hexagonal BiTeF [P6_3mc] by rSCAN → average electron effective mass 0.30 m_0
ordered In0.5Ga0.5Te, free-standing 2D crystal, two monolayers stacked with a 180° twist, tellurium above tellurium by PBEsol+D4 → interlayer binding energy of the bilayer 0.210 J/m2
orthorhombic ordered AlAs0.5P0.5 [Pmmn], 2:2 superlattice by PET-OMAD-S (machine-learned potential) → cell volume per atom 16.9 Å^3/atom
tetragonal Ni4Co [I4/m] by MEAM (force field) → G_VRH 92.54 GPa, Hill-averaged Young's modulus 239.6 GPa, single-crystal elastic constant C11 296.9 GPa, single-crystal elastic constant C12 131.6 GPa, single-crystal elastic constant C13 155.0 GPa, single-crystal elastic constant C33 269.9 GPa
monoclinic SiGeN2O [Cm], 1:1 superlattice by DFT (PBE) → average distance from Si to its 4 nearest neighbors 1.724 angstrom, average distance from Ge to its 4 nearest neighbors 1.838 angstrom
HfTiO4 [P-421m], 2 + 2 superlattice by DFT (PBEsol) → density 7.088 g/cm3, average distance from each atom to its closest neighbor 1.969 angstrom, a 4.704 angstrom, lattice constant c 6.149 angstrom, average distance from Ti to its 6 nearest neighbors 1.971 angstrom, average distance from Hf to its 6 nearest neighbors 2.065 angstrom; vs measured: HfTiO4 (Pbcn): density 7.21 g/cm³
tetragonal CsSnClIBr [P4/mmm], 2:2 superlattice by PET-OMat-S (machine-learned potential) → enthalpy of formation -1.34 eV per atom
Mg2ZnCdO4 [P-4m2], 1 + 1 superlattice by MACE-MPA-0 (machine-learned potential) → G_VRH 35.42 GPa, Hill-averaged Young's modulus 95.48 GPa, single-crystal elastic constant C11 169.8 GPa, single-crystal elastic constant C12 52.32 GPa, single-crystal elastic constant C13 92.34 GPa, single-crystal elastic constant C33 128.2 GPa
tetragonal PbGeSn2S2Se2 [P4/mmm], 2:2 superlattice by DFT-LDA → density 6.459 g/cm3, average distance from each atom to its closest neighbor 2.786 angstrom, a 4.065 angstrom, lattice constant c 23.01 angstrom, average distance from Pb to its 6 nearest neighbors 2.921 angstrom, average distance from Ge to its 6 nearest neighbors 2.829 angstrom
GeSb2Se4, free-standing 2D crystal, 2L, θ = 0°, Se aligned over a deeper Se atom by DFT-LDA (remark: doubtful) → work function Φ 4.81 eV
trigonal Ti2Mo2CN3 [P3m1] by DFT (PBE) → a 2.889 angstrom, lattice constant c 11.17 angstrom, density 7.028 g/cm3, average distance from each atom to its closest neighbor 2.160 angstrom, average distance from Ti to its 6 nearest neighbors 2.166 angstrom
orthorhombic ordered Ga0.75Al0.25Sb [Amm2] by DFT (PBEsol) → computed energy band gap 0.16 eV